First-principles data

According to r2SCAN, the triclinic TiZn16Ge15As8P24(11-2) surface (space group P1) has an E_surf of 0.9 J/m².
According to r2SCAN+rVV10, the orthorhombic Er6CoTe2(011) surface (space group Amm2) has an E_surf of 0.9 J/m².
According to r2SCAN, the hexagonal LaMgAl4(10-11) surface (space group P6/mmm) has an E_surf of 1.1 J/m².
According to r2SCAN+rVV10, the (010) surface of YGaS3 (space group Cmcm) has an E_surf of 0.5 J/m².
At the r2SCAN level, the orthorhombic V11Ge8(100) surface (space group Pnma) shows an E_surf of 1.9 J/m².
According to r2SCAN, a (100)-oriented surface of cubic Gd3Al5O12 (gadolinium aluminum garnet) (space group Ia-3d) (remark: may be polar) has an E_surf of 2.4 J/m².
According to r2SCAN, the tetragonal ZrNbSn(001) surface (space group I4/mmm) has an E_surf of 1.3 J/m².
At the r2SCAN+rVV10 level, the tetragonal Ga4SnAs2Te(001) surface (space group I-42m) shows an E_surf of 0.8 J/m².
At the r2SCAN level, the hexagonal LaPd5(10-12) surface (space group P6/mmm) shows an E_surf of 1.6 J/m².
According to r2SCAN, the alpha-scandium(20-23) surface has an E_surf of 1.4 J/m².
At the r2SCAN+rVV10 level, the CsCl-type CaCd(110) surface shows an E_surf of 0.8 J/m².
According to r2SCAN, the (02-21) surface of Hf2Ni3Si (space group R-3m) (no spin) has an E_surf of 2.3 J/m².